Simulation summary

Compound, System, Functional, Remark, Result
gas-phase reaction CoCp(cod) → Co(cod) + Cp, "cod: 1,5-cyclooctadiene", ωB97M-V//PBE0-D3(BJ), "not checked against measurements; unsure, as CCSD(T) disagrees; spin-contaminated", bond dissociation enthalpy at 298 K 381.8 kJ/mol; Gibbs energy of reaction at 298 K and 1 bar 319 kJ/mol; Gibbs energy of reaction at 500 K and 1 bar 276 kJ/mol; Gibbs energy of reaction at 700 K and 1 bar 232 kJ/mol
Al(111) (clean surface), "C atom (bonded to H and 2 C) of intact adsorbed acetylacetone (enol), adsorbate coverage of 0.91 per nm²", RPBE ΔSCF on r2SCAN+rVV10 geometries, not checked against measurements, "core-level C 1s binding-energy shift (relative to C bonded to H and 2 C in gaseous Hacac, after adding the adsorbate-free surface's work function) -2.01 eV"
gas-phase reaction AlMeCl2(py) → AlMeCl2 + pyridine, py: pyridine, a collision-limit estimate on r2SCAN-D4//PBE0-D3(BJ), not checked against measurements, log10 of an upper bound on the high-pressure rate constant in s⁻¹ (200 °C) 2.2; log10 of an upper bound on the high-pressure rate constant in s⁻¹ (300 °C) 5.0; log10 of an upper bound on the high-pressure rate constant in s⁻¹ (400 °C) 7.0
reaction Ti(N(CH3)2)Cl* → Ti(N(CH3)2)* + Cl* on Al-terminated Al3Ti(110), -, rev-vdW-DF2, -, Ti-Cl distance in the transition state (breaking bond) 3.71 Å; magnitude of the transition state's imaginary frequency (rigid slab) 28 cm-1; net Bader charge on the adsorbate in the transition state -0.75 e; zero-point correction to the forward barrier -0.01 eV